Formula, Symmetry, Case, Theory, Remark, Result, experiment
monoclinic HfSn₂PtSe₈, Cm, -, rev-vdW-DF2, -, volume 25.6 Å³/atom, -
hexagonal Ti₃Ni₃GeSi₂, P6̄2m, -, HSE06, doubtful: it includes the strain energy of another functional's geometry, energy of formation -0.79 eV/atom, -
AgInSe2, R-3m, "(11-20) surface, 9.9 Å film", r²SCAN, -, surface energy 0.55 J/m2, -
trigonal Mg₃Pd₄Al₂, P3̄m1, "Cd_Pd (8-fold site), 1 in 16", N12, doubtful: it includes the strain energy of another functional's geometry, substitution energy 1.75 eV, -
tetragonal InTe (indium(II) telluride), I4/mcm, "(101) surface, 5.4 Å film", HSE06, -, electron affinity 3.89 eV, -
(010)-oriented monoclinic ordered In₀.₂Ga₀.₈As surface, Cm, 8.1 Å film, HSE06, -, computed band gap 1.66 eV, "In0.2Ga0.8As (alloy, F-43m): band gap = 1.13 eV (film, 300 K, direct; epitaxial single crystal on (100) GaAs, n = 1e17-1e18 cm-3, electroreflectance)"
tetragonal CsKHgTe, P4₂22, -, GGA-PBEsol, -, energy of formation -0.73 eV/atom, -
rhombohedral MnFe₃Si₄, R3, "Ge_Si (next to 6 Fe, 1 Mn and 6 Si), 1 in 16", WC, -, density of states within about 0.4 eV of the Fermi level 0.862 states/eV per atom; spin polarisation near the Fermi level -8.91 %; net spin moment of the cell 3.538 μB; largest spin moment on one atom 0.528 μB, -
(112̄0)-oriented trigonal Rb₂LiRhBr₆ surface, P3̄m1, 7.3 Å film, HSE06, -, surface energy 0.12 J/m2, -
(001)-oriented monoclinic FeCo₂ surface, C2/m, 4.0 Å film, GGA-PBEsol, -, density of states within about 0.2 eV of the Fermi level 1.086 states/eV per atom; spin polarisation near the Fermi level -71.97 %; largest spin moment on one atom 2.804 μB, -
Ca2InGaP2, P4mm, -, AM05, -, density of states within about 0.4 eV of the Fermi level 0.279 states/eV per atom, -
TiNi2Si6, P-3m1, "(10-10) surface, 9.6 Å film", vdW-DF, -, density of states within about 0.2 eV of the Fermi level 0.408 states/eV per atom, -
rhombohedral MgNi₂AsO₆, R3, "Co_Ni (site 2 of 2), 1 in 8", r²SCAN, -, density of states within about 0.4 eV of the Fermi level 0.190 states/eV per atom; spin polarisation near the Fermi level 94.77 %; net spin moment of the cell 11 μB; largest spin moment on one atom 1.527 μB, -
(110)-oriented tetragonal Pt₄NiAg surface, P4/mmm, 5.8 Å film, HSE03, -, density of states within about 0.2 eV of the Fermi level 0.598 states/eV per atom; spin polarisation near the Fermi level -16.45 %; largest spin moment on one atom 1.428 μB, -
monoclinic KZrO₃, C2/m, -, HSE06, -, volume 14.5 Å³/atom, -
(110)-oriented monoclinic La₃AgO₆ surface, P2/m, 9.5 Å film, GGA-PBEsol, -, surface energy 0.70 J/m2, -